crystal & symmetry & case & theory & remark & result & measured \\
\hline
rhombohedral Sn₂Si₃C₂Ge₃ & R3m & -1.2% biaxial strain in the (0001) plane & DFT-PBE & - & mean atomic volume 19.6 Å^3/atom & - \\
MoN & F-43m & - & DFT (LDA) & doubtful: it includes the strain energy of another functional's geometry & total energy with respect to the P63mc structure 434.6 meV per atom & - \\
monoclinic GaAlO₃ & P2₁ & +1.5% uniaxial strain along [100], other dimensions held & DFT-PBE & - & CBM effective mass 0.41 m_0 & - \\
NaAuAs & P63/mmc & - & WC & doubtful: it includes the strain energy of another functional's geometry & formation energy from the elements -0.26 eV per atom & - \\
orthorhombic AgCu₂Sn & Pmm2 & -2.25% uniaxial strain along [001] & DFT (LDA) & - & DOS near EF (about ±0.2 eV) 0.267 states/eV per atom; E(ε) − E(0) 1.507 meV per atom; uniaxial stress (+ tensile, − compressive) -1.536 GPa & - \\
hexagonal Y₂InGaO₆ & P6̄m2 & - & DFT-PBE & - & mean atomic volume 13.6 Å^3/atom & - \\
rhombohedral LaCuNCl & R3m & - & PET-MAD-S 1.6 (machine-learned potential) & - & arithmetic mean of the Voigt and Reuss shear moduli 11.47 GPa; Hill-averaged Young's modulus 32.44 GPa; C11 84.42 GPa; C12 48.55 GPa; C13 44.06 GPa; C33 135.2 GPa & - \\
monoclinic Cd₅S₄Se & Cm & +1% biaxial strain in the (010) plane & DFT-r2SCAN & - & theoretical bandgap energy 1.28 eV & - \\
trigonal WMoN₂ & P3m1 & - & DFT-PBE & - & mean atomic volume 11.9 Å^3/atom & - \\
rhombohedral Mn₂Ni₄InSb & R3̄m & +1% biaxial strain in the (0001) plane & DFT-PBE & - & DOS near EF (about ±0.2 eV) 0.643 states/eV per atom; spin polarisation in the vicinity of the Fermi level -27.43 %; largest single-site spin moment (m_max) 3.628 Bohr magnetons; E(ε) − E(0) 2.122 meV per atom; average in-plane stress (tensile positive) 2.578 GPa & - \\
monoclinic Cd₂SSe & C2/m & - & PW91 & - & mean atomic volume 22.0 Å^3/atom & - \\
Cs2AuInBr6 & Fm-3m & on the lattice of Cs2AgInBr6 & DFT-PBE & doubtful & mean nearest-neighbour distance 3.014 angstrom; Au-site bond length averaged over the 6 nearest neighbours 2.838 angstrom & - \\
C5Si & P3m1 & -0.75% biaxial strain in the (0001) plane & DFT-PBE & - & CBM effective mass 0.42 m_0 & - \\
tetragonal In₂AlSbAs₂ & I4̄m2 & - & PET-MAD-S 1.6 (machine-learned potential) & without LO-TO splitting & highest optical phonon frequency at Γ 338 cm^-1 & - \\
monoclinic HfSnO₄ & P2/c & -3.6% biaxial strain in the (010) plane, other dimensions held & DFT-PBE & - & mean nearest-neighbour distance 2.018 angstrom; min. Hf–1NN distance 2.016 angstrom; maximum first-shell Hf–neighbour separation r_max 2.093 angstrom & - \\
monoclinic Ga₃AlAs₄ & Cm & +1.5% uniaxial strain along [001] & HSE06@PBE & - & theoretical direct gap Eg,dir 1.392 eV & Ga0.75Al0.25As (alloy, F-43m): band gap = 1.81 eV (film, 300 K, direct, reflectivity) \\